Q: What does RPBE//rev-vdW-DF2 give for the reaction CHNH* → HCN* + H* on Ni-terminated δ-Ni2Si(100) (axes b < a < c)?
A: The activation energy from the adsorbed reactant is 1.44 eV.

Q: What does HSE06 on r2SCAN+rVV10 geometries give for a free-standing (100)-cut slab of Pbca TiO2 (brookite) containing 6 layers of metal atoms (clean surfaces, biaxial strain ε = -2%, indices of the 9.2 × 5.4 × 5.1 Å bulk cell) (remark: not checked against measurements; these methods wrongly put other TiO2 phases below rutile)?
A: The energy relative to the bulk rutile (P42/mnm) phase without strain is 297.6 meV per cation and the energy of the equally strained crystal that it was cut from relative to the bulk rutile (P42/mnm) phase without strain is -21.5 meV per cation.

Task: estimate the HSE06 ΔSCF on r2SCAN geometries result for the N(O)–Cu(i) center in low quartz (silicon dioxide) (charge 0, atom: Cu with 1 N at 1.84 Å and 1 O at 1.91 Å, part of the defect) (remark: such values missed their lab check, which had only other elements).
Answer: ΔEB(Cu 2p) relative to Cu_i (q = +1) -1.29 eV

Q: What does r2SCAN ΔSCF on r2SCAN+rVV10 geometries give for an F atom (bonded to Si of the surface; one of 2 alike) of reacted SF4 (split into F2S (on Si) and 2 × F (on Si)) on dimerized Si(100) (2×1) with a monolayer of H, one on each dimer atom (adsorbed at a surface density of 0.85 × 10¹⁴ per cm²) (remark: its lab check passed, but had no case like this; other products may be lower)?
A: The F 1s BE (vs. E_vac of the adsorbate-free surface, one-point calibration to experiment) is 690.23 eV.

Q: What does RPBE//rev-vdW-DF2 give for adsorbed CCH2CH2C on Ir(211) with preadsorbed O at 3.7 atoms/nm² (lateral cell area: 1.09 nm²) (remark: the same calculation in rev-vdW-DF2 missed its lab check on clean surfaces)?
A: The E_f (vs. CH4(g), H2(g)) is 4.84 eV and the adsorption energy difference from the bare surface (positive if weaker) is 0.82 eV.

Q: What does scalar-relativistic Hartree-Fock give for an isolated pair of neutral Pd and Pb atoms (lowest electronic state found, head-on collision, by centre-of-mass energy) (remark: not checked against measurements; lacks spin-orbit coupling, which matters here)?
A: The minimum interatomic separation R_min in a collision at 1 eV is 2.182 Å, the minimum interatomic separation R_min in a collision at 3 eV is 2.023 Å, the minimum interatomic separation R_min in a collision at 10 eV is 1.795 Å, the minimum interatomic separation R_min in a collision at 30 eV is 1.557 Å and the minimum interatomic separation R_min in a collision at 100 eV is 1.277 Å.

Task: estimate the r2SCAN+rVV10 result for SiI4 adsorbed on amorphous HfO2 with 6.7 OH per nm² (coverage 0.84 per nm², intact) (remark: one small patch, and a learned potential made the glass; at best metastable, as a reacted form is lower in r2SCAN+rVV10).
Answer: surface distortion energy 2.18 eV, adsorbate distortion energy 2.86 eV, interaction energy (E_int) of the distorted fragments, adsorbate and surface -6.62 eV, nonlocal correlation contribution to the adsorption energy (dispersion) -0.71 eV, zero-point energy change upon adsorption (ΔZPE) 0.02 eV and highest normal-mode wavenumber of the adsorbate in the harmonic approximation 644 1/cm

Q: What does r2SCAN-D4/SMD//B3LYP-D4 give for Ge–Si bond cleavage by aqueous HF2⁻ in Ge(OSiH3)3-SiH3 (a cluster model of SiGe beneath its native oxide) (with 3 extra explicit water molecules and 1 M etchant, via an associative route) (remark: this method missed its lab check; B3LYP-D4 and ωB97M-V disagree, so the saddle may be misplaced; ωB97M-V's barriers for Ge and SiGe are far above those from measured etch rates)?
A: The Gibbs free energy of activation ΔG‡ at 25 °C for the greatest climb from the reactants or any previously reached minimum is 143.7 kJ/mol and the lg(k/s⁻¹) per bond from Eyring theory at 25 °C and c(etchant) = 1 mol/L is -12.4.

Task: estimate the harmonic transition-state theory on optB88-vdW//rev-vdW-DF2 result for the reaction SiH3SiH2* → SiH3* + SiH2* on Si-terminated CoSi2(111) (remark: the same calculation in rev-vdW-DF2 missed its lab check on barriers; no saddle was found on the path).
Answer: log10 of the site-normalized backward rate constant in s⁻¹ at unit coverages, 300 °C 8.9

Task: estimate the transition-state theory on rev-vdW-DF2//r2SCAN+rVV10 result for the reaction BH3(g) → BH2* + H* (dissociative adsorption) at the two atoms of one dimer (bare Si and bare Si) on clean Si(001)-2×1 having a lone carbon atom in the subsurface position just under the site (lateral cell area of 2.36 nm²) (remark: r2SCAN+rVV10 missed its lab check on barriers).
Answer: log k (base 10, s⁻¹) referenced to the adsorbed state, T = 400 °C 11.4, log k (base 10, s⁻¹) referenced to the adsorbed state, T = 600 °C 11.7, log k (base 10, s⁻¹) referenced to the adsorbed state, T = 800 °C 11.9 and log k (base 10, s⁻¹) referenced to the adsorbed state, T = 1000 °C 12.1

Task: estimate the HSE result for the Sn(Mg) defect in periclase (magnesia) (zero net charge).
Answer: Sn-O bond length (6 nearest O atoms) 2.27 Å and Sn–O bond-stretching force constant (6 nearest O neighbours) 3.3 eV/Å²

Q: What does r²SCAN give for cleavage along a (111) plane doped with Mg at Rh sites in Rh (metallic rhodium) (Fm-3m, cubic) (4.0 Mg atoms/nm² (1 per 4 primitive surface cells), charge-neutral supercell, cleaved between atomic layers 2.19 Å apart) (remark: not checked against measurements)?
A: The change in rigid work of separation per Mg atom relative to the pure crystal is -0.27 eV, the ideal cleavage strength (rigid separation) is 32.3 GPa and the change in peak cohesive stress (σ_max − σ_max,pure)/σ_max,pure is -6.4 %.